DFT results

| Formula | Symmetry | Case | Method | Remark | Result | lab value |
|---|---|---|---|---|---|---|
| RbInPo (001) | Cmcm | 8.3 Å film | r²SCAN | - | ionization energy 3.63 eV | - |
| NbRh2Zn | I4/mmm | - | PET-MAD-S 1.6 (machine-learned potential) | doubtful: it relaxed to a cell whose proportions differ from the given one's by over 8% | shear modulus (Hill average) 100.3 GPa; Young's modulus (Hill average) 260.8 GPa; elastic constant C11 312.2 GPa; elastic constant C12 127.6 GPa; elastic constant C13 184.7 GPa; elastic constant C33 359.4 GPa | - |
| SiCN2 | Pmn21 | - | HSE | - | mean distance from Si to its 4 nearest neighbours 1.745 Å | - |
| K2Y4Cu4Se9 | C2/m | neutral V_Se center (site 2 of 5), 38-atom cell, from the pure elements | GGA-PBEsol | doubtful: it relaxed to a cell whose proportions differ from the given one's by over 8% | formation energy 3.42 eV | - |
| ordered NbGa1.5Al1.5 | P-4m2 | neutral Ga_Nb center, 32-atom cell | B1WC | doubtful | calculated widest gap near the Fermi level 0.331 eV; calculated gap between filled and empty levels 0.331 eV | - |
| Ir2RhNiAl4 | P4mm | neutral V_Al center (next to 6 Al, 4 Ir and 4 Ni), 32-atom cell, from the pure elements | MACE-MPA-0 (machine-learned potential) | - | formation energy 2.57 eV | - |
| iron(II) fluoride (100) | C2/m | 7.7 Å film | HSE | not the ground state | largest spin moment on one atom 3.628 μB | - |
| Ta5CdSe12 | P31m | far pair | rev-vdW-DF2 | - | density of states within about 0.4 eV of the Fermi level 0.515 states/eV per atom | - |
| strontium dialuminate | C2/c | Se_Al center (site 1 of 2), 1 in 8 | BEEF-vdW | - | net spin moment of the cell 1 μB; largest spin moment on one atom 0.403 μB | - |
| AlIn5Ga2Te2Se6 | Pm | - | PBE0 | doubtful: it includes the strain energy of another functional's geometry | energy of mixing from In3GaTeSe3 and Al3GaTeSe3 in the R3m structure -2.611 meV/atom | - |
| RuIrPd (11-20) | P3m1 | 5.4 Å film | GGA-PBEsol | - | surface energy 2.94 J/m2 | - |
| BeHg3Zn2Te6 | Cm | Cl substituting for Te (next to 1 Hg and 3 Zn), 1 in 18 | HSE | doubtful | substitution energy 0.64 eV | - |
| Ba2MgO3 (001) | C2/c | 12.5 Å film | HISS | - | electron affinity 1.04 eV | - |
| ordered In0.5Ga0.5As | Pmm2 | neutral V_Ga center (site 1 of 2), 24-atom cell | HSE | - | calculated widest gap near the Fermi level 0.224 eV; calculated gap between filled and empty levels 0.000 eV | undoped In0.5Ga0.5As (alloy, F-43m): band gap 0.75 eV |
| LaIrSb (10-10) | P-62m | 12.9 Å film | optB88-vdW | - | density of states within about 0.2 eV of the Fermi level 0.470 states/eV per atom | - |
| Ti2GaGe3 | - | slab cut parallel to the (010) plane, about 11 Å thick (on the ordered crystal's own axes), with Hf for the outermost Ti | v2-sregTM | - | work function 4.59 eV | - |